quartz (silica) [No. 154], ($\mathrm{B_{Si}}$ + $\mathrm{Mg_{Si}}$) complex, charge -2, spin 1/2, about C1 symmetry, nucleus: Mg with 4 O at 1.87 to 2.00 Å, part of the defect, 2.0 Å from the atom with the most spin by DD-PBE0 on HSE06 geometries (remark: the isotropic part lacks core polarization) -> isotropic HFCC of magnesium-25 2.97 MHz, dipolar hyperfine constant b(²⁵Mg) with A∥ = a + 2b -0.25 MHz
CH$_3$NCCH$_2$* → CH$_3$N* + CH$_2$C* on Al/Sc-terminated Al$_3$Sc(111) by harmonic transition-state theory on r²SCAN+rVV10//rev-vdW-DF2 (remark: the same calculation in rev-vdW-DF2 missed its lab check on barriers) -> lg(k$_{fwd}$/s⁻¹) at 200 °C 2.7, lg(k$_{fwd}$/s⁻¹) at 300 °C 4.6, lg(k$_{fwd}$/s⁻¹) at 400 °C 5.9, common logarithm of the rate constant of the back reaction in s⁻¹ per site, at 300 °C and unit coverages -1.3, log10 of the reactive sticking probability at 300 °C 0.0
bare W(110) surface, reaction [C5H7O2]* + Mo(NtBu)2(NMe2)2 → NMe2* + [C5H7O2]Mo(NtBu)2(NMe2)* (Mo(NtBu)2(NMe2)2 = bis(tert-butylimido)bis(dimethylamido)molybdenum) at a full inhibitor layer of acetylacetone (enol) (bound by Hacac → C5H7O2* + ½ H2; 2.7 per nm²), supercell area 1.48 nm², p$_{gas}$ = 10 Pa by transition-state theory on rev-vdW-DF2//r²SCAN+rVV10 (remark: not checked against measurements; a higher saddle may lie on the way; with estimated vibrations) -> Arrhenius E$_a$ of the reaction from the adsorbed state at 250 °C 3.85 eV, decadic logarithm of the rate coefficient in s⁻¹ for reaction out of the adsorbed state at 250 °C -27.8, lg(k$_{rev}$/s⁻¹), T = 250 °C 0.7, log10(r$_{fwd}$ / s⁻¹) per site at 250 °C, reverse reaction neglected -37.5
wurtzite AlN [P63mc], Na on Al's site, charge -2, no free-carrier scattering, 1e20 defects/cm³, averaged over directions by PBEsol (partly with r²SCAN force constants) + T-matrix and Boltzmann transport (remark: the same calculation in r2SCAN missed its lab check on dopants that give free carriers; the defect's scattering is probably a little low) -> lattice thermal conductivity κ$_L$ at 200 K 244 W/m·K, lattice thermal conductivity κ$_L$ at 400 K 121 W/m·K, lattice thermal conductivity κ$_L$ at 600 K 83.3 W/m·K